At the TASK on r²SCAN geometries level, rutile GeO2 (P42/mnm) with Mo on 4.17% of the Ge sites (1.5×10²¹ cm⁻³) (periodic array of neutral dopants, at the undoped r2SCAN lattice, no spin-orbit coupling) (remark: not checked against measurements) shows a total magnetization per dopant atom of 2 Bohr magnetons, a local spin moment m_Mo of 1.78 Bohr magnetons and a magnetic moment on the ligands of Mo of -0.07 Bohr magnetons.

At the r²SCAN level, an O atom (bonded to 2 Ga and 1 Zn; 3.61 Å from the defect) at an O vacancy (charge +2; the missing O was bonded to 1 In and 2 Ga; nearest metals Ga at 1.8 Å, In at 2.4 Å, Ga at 2.7 Å, Ga at 3.2 Å and In at 3.6 Å) in a-In–Ga–Zn–O with cation ratio In:Ga:Zn = 1:1:2 (remark: such values missed their lab check; a learned potential made the glass) shows a ¹⁷O quadrupole coupling C_Q (eQV_zz/h) of 5.67 MHz and an asymmetry η_Q of the quadrupole coupling tensor of 0.57.

At the ωB97M-V//r²SCAN+rVV10 level, the reaction O-SiHMe2* + O3 → O-SiHMe(OOOMe)* (oxidant's insertion; following O-H* + SiH2Me2 → O-SiHMe2* + H2; the grafted Si is bonded to one O of the surface) on SiO2(101) surface (α-cristobalite) bearing 4.9 OH/nm² as single silanols (surface supercell of 1.63 nm²) (remark: not checked against measurements; other bonds change too) shows a reaction energy from separated reactants to product of -3.33 eV.

According to DD-r²SCAN, the H_i-Ca_Hf associate in baddeleyite-type HfO2 (net spin moment: 1 μB for charge +2, 0 μB for charge +1) (remark: the same atoms are lower as another defect; such values missed their lab check) has an effective vibrational energy ħΩ of the charge +2 state along the +2/+1 configuration coordinate of 26 meV, a relaxation energy in charge state +1, from the equilibrium geometry of charge state +2 of 1.38 eV, a Huang–Rhys factor on the q = +1 potential energy surface, starting from the q = +2 structure of 42, an effective vibrational energy ħΩ of the charge +1 state along the +2/+1 configuration coordinate of 29 meV and a FWHM at 0 K of the luminescence from electron capture by a centre of charge +2 of 0.55 eV.